First-principles data

At the DFT-r2SCAN level, gold niobium sulfide (AuNbS₂) in P-6m2, hexagonal shows a CIE 1976 lightness of 69, a CIELAB a* of 1, a b* of 9 and a chroma (C*ab) of 9.

At the DFT-r2SCAN level, intermetallic PdIn₃ in Pnma, orthorhombic shows a CIE 1976 lightness of 89, a CIELAB a* of 0.00, a b* of 0.00 and a chroma (C*ab) of 0.00.

According to DFT-r2SCAN, yttrium gallium germanide (Y₃Ga₂Ge₃) in I4cm, tetragonal has a CIE 1976 lightness of 78, a CIELAB a* of 2, a b* of 1 and a chroma (C*ab) of 2.

According to DFT-r2SCAN, intermetallic ZrTiMn in Imma, orthorhombic has a CIE 1976 lightness of 80, a CIELAB a* of -4, a b* of 7 and a chroma (C*ab) of 8.